compound, space group, case, method, remark, result
Mo, Im-3m, "ordered alloy with Li on 1 of 16 Mo sites, neutral Mo15Li cell of symmetry Pm-3m, in tension along [100], other stresses relaxed", r²SCAN, -, relative change in volume ΔV/V0 under 1% tensile strain 0.5 %; relative change in volume ΔV/V0 under 2.5% tensile strain 1.2 %; relative change in volume ΔV/V0 under 5% tensile strain 2.4 %; relative change in volume ΔV/V0 under 7.5% tensile strain 3.4 %; relative change in volume ΔV/V0 under 10% tensile strain 4.3 %; relative change in volume ΔV/V0 under 12.5% tensile strain 5.1 %
diamond cubic Si, -, "Ge_Si–Se_Si complex, net spin 0 μB at charge +2 and 1 μB at charge +1", DD-r2SCAN, -, (2+/+) level relative to the valence band maximum 0.49 eV; (2+/+) level's depth below the conduction band minimum 0.66 eV
wurtzite GaN, -, "As_N–Zn_Ga complex, charge 0, spin 1/2, about Cs symmetry, nucleus: Ga with 4 N at 1.93 to 1.95 Å, 5.0 Å from the atom with the most spin, mean of 2 alike", PBEsol on HSE06 geometries, the isotropic part lacks core polarization, gallium-69 contact hyperfine constant 14.3 MHz; ⁶⁹Ga anisotropic hyperfine parameter b (A∥ = a + 2b) 2.27 MHz
(001)-oriented anatase TiO2 after surface hydroxylation (4.7 × 10¹⁴ terminal OH groups/cm²), -, "N atom (in C8H26N4Zr; bonded to H, 2 C and Zr; donating an H bond to O; one of 2 alike) of reacted Zr(NMe2)4 (turned into C8H26N4Zr (with H2 from the slab, on O)), coverage 0.78 per nm²", r2SCAN ΔSCF on r2SCAN+rVV10 geometries, "its lab check passed, but had no case like this; the real surface's full reconstruction is left out; other products may be lower", "EB(N 1s) (adsorbate-free surface E_vac = 0, calibrated to one experimental line) 404.98 eV"
gas-phase dissociative ionization e⁻ + Pt(CO)3(SMe2) → Pt(CO)3⁺ + Me2S + 2 e⁻, -, -, r2SCAN-D4//ωB97X-D3(BJ), not checked against measurements, thermochemical threshold at 0 K 9.31 eV
short-circuited Pt(111)/Hf0.5Zr0.5O2(111)/Pt(111) capacitor with the film in the ferroelectric Pca2_1 phase, -, "6 cation planes thick, ordered alloy, fcc Pt strained to fit the film, abrupt single-domain model, polarization counted from cubic fluorite, with La in place of all the outermost cations and 1/2 O removed for each outermost cation at its top interface, polarized away from the top interface", RPBE on r2SCAN+rVV10 geometries, the same calculation in HSE06 missed its lab check, conduction-band offset from the electrode Fermi level (P away from the interface) 3.08 eV; electron Schottky barrier height with polarization pointing toward the interface 2.10 eV; p-type Schottky barrier with polarisation pointing away from the interface 0.96 eV; Schottky barrier for holes ΦBp (P toward the contact) 1.94 eV
perfect face-centred cubic Ir, -, "pulled normal to (112) at 0 K with the lateral lattice held and no shear, in its smallest cell, which allows no slip", RPBE, not checked against measurements, ideal tensile strength σ_max (peak normal stress) 44.4 GPa
oxygen vacancy in amorphous indium–zinc oxide (In:Zn atomic ratio 2:1), -, mean over sites, DD-PBE0, "a learned potential made the glass; not checked against measurements; some of its traps are shallow in r2SCAN, and may ionise in a larger cell; leaves out sites that trap nothing; at some sites another trap is over 1 eV lower", EC − ε(+2/0) after any downhill hop in each charge state -0.42 eV
pristine (11-20) facet of AlN, -, "reaction CBr4(g) → CBr3* + Br* (dissociative adsorption; CBr3 goes to the N atom and Br to the Al atom) at two bonded surface atoms (bare Al and bare N), 1.07 nm² cell", r2SCAN+rVV10, "its k-points omit Γ, so the gap may be too wide", "E_HOMO − E_vac of the slab before the reaction step -6.06 eV; pre-reaction slab LUMO (vs. vacuum) -2.03 eV; E_HOMO − E_vac of the slab after the reaction step with any gaseous product removed -5.73 eV; lowest unoccupied energy level of the product slab with respect to vacuum, without any gaseous by-product -4.52 eV"
c-BN, -, "C_N–Va_B complex, charge 0, C3v symmetry, atom: the defect's C, with 3 B as neighbours", r²SCAN, -, maximum eigenvalue of the atom's 3×3 on-site Hessian block (all other atoms frozen) 42.4 eV/Å²; self-force constant along the middle principal axis with the rest of the lattice frozen 41.9 eV/Å²; smallest eigenvalue of the on-site force-constant matrix with all other atoms held fixed 14.9 eV/Å²
In in place of one Ru atom 4.4 Å below the Ru(10-11) surface, -, -, r2SCAN+rVV10 on rescaled rev-vdW-DF2 geometries, the same calculation in rev-vdW-DF2 missed its lab check on pure metals, formation energy of substitutional In at the Ru site relative to InH3(g) − 3/2 H2(g) and Ru(s) -1.11 eV
amorphous In-Ga mixed oxide with a molar In-to-Ga ratio of 2:1, -, "In atom (bonded to 6 O; 3.12 Å from the defect) at interstitial H (charge +1; as a hydroxyl; nearest metals In at 2.5 Å, In at 2.7 Å, Ga at 2.7 Å, In at 2.7 Å and In at 2.9 Å)", r²SCAN, "not checked against measurements; a learned potential made the glass; without the cell's charged background, about 0.2 eV higher per unit of positive charge; with the core hole its sign may differ", "ΔEB(In 1s, initial state) with respect to the pristine-film In average -0.33 eV; initial-state indium 1s core-electron binding energy minus that of the same atom without the defect 0.11 eV"
"layered hexagonal phase of Al0.67Sc0.33N with an yttrium cation fraction of 16.7%, constrained to stay flat", -, "clamped to the wurtzite phase's (0001) plane at +2% biaxial strain, one quasi-random Al24Sc16Y8N48 cell", HSE06 on r2SCAN+rVV10 geometries, not checked against measurements, "valence-band maximum (VBM) position vs. that of the WZ film, with energies lined up at the anions 0.82 eV; conduction band offset (this phase's CBM minus the wurtzite film's, aligned on the anions) -0.51 eV"
gas-phase dissociative electron attachment e⁻ + AsMe2(NiPr2) → AsMe(NiPr2) + CH3⁻, -, -, B2GP-PLYP-D3(BJ)//ωB97X-D3(BJ), not checked against measurements, thermochemical threshold at 0 K 2.59 eV
HfZrO4, "P2_1, #4", "Pb_Hf, an ordered alloy", HSE, -, "dNN(Pb–O) at q = 0 2.07 Å; Δr(Pb) from the lattice site, q = 0 0.05 Å; dNN(Pb–O) at q = -2 2.25 Å; Δr(Pb) from the lattice site, q = -2 0.13 Å"
monoclinic HfO2, P21/c, "Lu on Hf's site next to Sn on Hf's site, charge -1, atom: Lu with 7 O at 2.15 to 2.35 Å, part of the defect", r²SCAN, -, net Bader charge on Lu in the ground state 2.21 e
amorphous In-Ga mixed oxide with a molar In-to-Ga ratio of 1:5, -, "O atom (bonded to 1 In and 2 Ga; 3.35 Å from the defect) at an O vacancy (charge +2; the missing O was bonded to 3 Ga; nearest metals Ga at 1.6 Å, Ga at 2.0 Å, Ga at 2.1 Å, In at 2.9 Å and Ga at 3.6 Å)", r²SCAN, "such values missed their lab check; a learned potential made the glass; the sign means little, as η is near 1", C_Q(¹⁷O) -3.62 MHz; asymmetry parameter of the nuclear quadrupole interaction 1
reaction Si3H8* + F* → SiH3SiH2SiH2* + HF* on Si-terminated MnP-type RhSi(011) (axes b < a < c) precovered with 10.1 F per nm², -, 1.58 nm² cell, RPBE//rev-vdW-DF2, "the layer has a lower arrangement that the search missed; the surface itself rearranges; the layer rearranges into a lower form than its reference; may include a further rebuilding of the surface; only an estimate, as no saddle converged; it binds differently on the clean surface; the clean surface's value is doubtful", "coverage-induced shift of the transition-state energy from its clean-surface value, both relative to the gas phase 1.67 eV"
reaction NiCp2(g) + 10 O2(g) → Ni(s) + 10 CO2(g) + 5 H2(g), -, -, CCSD(T) with measured sublimation enthalpies, -, reaction enthalpy ΔH at T = 298 K -43.36 eV
sapphire (Al2O3), -, "Ir_Al, charge +1, spin 1/2, about C3 symmetry, nucleus: Al with 6 O at 1.83 to 2.01 Å, 2.85 Å from the atom with the most spin, mean of 3 alike", DD-PBE0 on HSE06 geometries, -, quadrupole coupling constant CQ(²⁷Al) -2.71 MHz; local spin population from Voronoi analysis 0.001 electrons
amorphous Ga-Zn oxide (Ga:Zn = 1:1), -, "O atom (bonded to 3 Ga at 1.86 to 1.89 Å), defect-free, quenched sample 8", HSE06 on r2SCAN geometries, such values missed their lab check; a learned potential made the glass, C_Q(¹⁷O) 5.67 MHz
monoclinic ZrO2, "P2_1/c, #14", "Cl_O–H_i complex, charge -1, at a 3-fold site of O, C1 symmetry, local vibrational mode: the highest of 3", r²SCAN, -, fractional contribution of the defect's hydrogen atom to the kinetic energy of the mode 0.98
β-Ga2O3, -, "Ca_Ga–Va_O complex, on the Ga site with 6 O neighbours at a mean 2.00 Å and the O site with 3 Ga neighbours at a mean 1.87 Å, net spin 1 μB at charge 0 and 0 μB at charge -1, in a metastable form at charge 0", DD-r2SCAN + one-dimensional multiphonon theory with HSE06 coupling, "one charge is never the lowest (negative U); the host also self-traps holes; other routes probably dominate; such values missed their lab check badly, and real capture can be far faster", "direct multiphonon-emission cross section for valence-band hole capture at 300 K, q = -1 3.1e-20 cm²"
amorphous In-Ga-Zn-O (In:Ga:Zn = 2:1:2), -, "In atom (with a share of the trapped electrons; neighbours O at 2.11, 2.17, 2.22 and 2.31 Å; nearest metal In at 2.84 Å; 2.1 Å from the defect) at an O vacancy with one H 2.9 Å away (charge -1; as H on metal; the missing O was bonded to 2 Ga and 1 Zn; the metals nearest to the vacant site are In at 2.1 Å, In at 2.1 Å, Zn at 2.2 Å, Zn at 3.3 Å and Ga at 3.4 Å)", LAK on r2SCAN geometries, "such values missed their lab check, which had only other elements; a learned potential made the glass; it may ionize in a larger cell; metals trap two of the electrons, and in HSE06 such forms are almost never as stable as charge +1; includes a lasting rearrangement of the glass; the sign means little, as η is near 1", nuclear quadrupole interaction constant C_Q(¹¹⁵In) 94 MHz; asymmetry parameter of the nuclear quadrupole interaction 0.66
amorphous Ga-Zn oxide (Ga:Zn = 1:2), -, "Ga atom (with a share of the trapped electrons; neighbours O at 1.86, 1.89 and 1.94 Å; nearest metal Ga at 2.47 Å; 3.79 Å from the defect) at interstitial H (charge -1; as a hydroxyl; nearest metals Zn at 2.4 Å, Zn at 2.5 Å, Ga at 2.6 Å, Zn at 2.7 Å and Ga at 3.2 Å)", r²SCAN, "not checked against measurements; a learned potential made the glass; the structure isn't a minimum in HSE06; metals trap two of the electrons, and in HSE06 such forms are almost never as stable as charge +1; includes a lasting rearrangement of the glass; without the cell's charged background, about 0.2 eV higher per unit of positive charge; with the core hole its sign may differ", "ΔEB(Ga 1s, initial state) with respect to the pristine-film Ga average 0.45 eV; initial-state gallium 1s core-electron binding energy minus that of the same atom without the defect 0.09 eV"
"transfer of one hydrogen atom from AlH(CH3)2* to the surface, leaving Al(CH3)2*, on Al3Sc(111) (Al/Sc-terminated, 4.3 preadsorbed N(CH3)2/nm²)", -, 1.16 nm² cell, r2SCAN+rVV10//rev-vdW-DF2, the same calculation in rev-vdW-DF2 missed its lab check on clean surfaces' barriers, "activation energy (Ea) relative to the adsorbed reactant state 0.13 eV; Ea,rev (from separately adsorbed products) 0.40 eV"
amorphous Ga-Zn mixed oxide with a molar Ga-to-Zn ratio of 2:1, -, "O atom (neighbours Zn at 1.86 Å (which has 4 O), Ga at 1.89 Å (5 O), Ga at 1.92 Å (5 O)), defect-free, quenched sample 5", r²SCAN, not checked against measurements; a learned potential made the glass, "ΔEB(O 1s, initial state) with respect to the pristine-film O average -0.21 eV"
a-Hf0.5Zr0.5O2-coated a-SiO2, -, Zr atom (bonded to 6 O at 2.03 to 2.49 Å; 3.9 Å from the defect's centre; 6.0 Å into the amorphous Hf0.5Zr0.5O2 from the interface) at interstitial H (charge +2; spin moment 1 μB; 5.0 Å into the amorphous Hf0.5Zr0.5O2 from the interface) in a stack, HSE06 ΔSCF, atoms' shifts narrowly missed their lab check; one small model of the interface; the mean of any spin-split line, "ΔBE (Zr 3d, same atom, with defect minus without) 0.28 eV"
"S at the Ir/TaN coincidence phase boundary, (111) plane of Ir against the N-terminated (0001) plane of WC-type TaN", -, "one solute atom per 1.02 nm², matched at 16:13 surface cells, rotated by 13.9°, TaN strained by 2.7% and 2.7%", r²SCAN, "this method missed its lab check; an idealized interface, with no sites tried inside the TaN; the fracture surfaces are metastable; the host has moments that may be an artifact", "solute-induced change in the work of separation per solute atom in the Rice-Wang model, solute on the Ir side after fracture (negative = embrittling) -2.48 eV; ΔW_sep (solute on the Ir fracture surface) -0.39 J/m²"
"hydroxylated SrO-ended tetragonal SrTiO3(001) slab, 3.3 nm⁻² OH bridging two Sr plus 3.3 nm⁻² lattice OH", -, "etch step *Ti + *OH + HF(g) + NH3(g) → *Ti-F + H2O(g) + NH3(g) (HF turning OH into H2O, with NH3 as the proton's relay, with its F going to Ti), 1.21 nm² cell", r2SCAN+rVV10, "the surface is metastable, as it has a lower form", "ΔZPE for co-adsorbing both reactant molecules prior to reaction 0.16 eV; ΔE_ZPE for the reaction, from isolated reactants to isolated products 0.00 eV"
the gas-phase abstraction Cu(dmap)2 + OH → Cu(CH3N(CH3)CH2C(CH3)O)(dmap) + H2O, -, dmap: 1-dimethylamino-2-propoxide, ωB97X-D3(BJ), -, R_C–H (reacting bond in reactant 1) 1.12 Å; Mayer bond order (MBO) of the reactive C–H bond in the first reactant 0.91; Hirshfeld atomic charge on copper in reactant 1 0.57 e; Hirshfeld atomic charge of the carbon at the reaction centre in the first reactant -0.01 e
a-HfO2-coated a-SiO2, -, "interstitial H (charge +1; 0.9 Å into the amorphous SiO2 from the interface; nearest its centre are H at 0.0 Å, O at 1.0 Å and O at 1.7 Å) in a stack", PBEsol on HSE06 geometries, atoms' shifts narrowly missed their lab check; one small model of the interface, "defect-induced O 1s core-level binding energy shift (initial-state approximation, single atom at 3.5 Å from the defect centre, lower-valued of 2 groups there) 0.39 eV; initial-state ΔBE(O 1s) due to the defect (single atom, higher ΔBE of 2 site types 3.5 Å from defect center) 0.50 eV; defect-induced initial-state O 1s core-level shift for one atom 3.6 Å from the defect center 0.28 eV"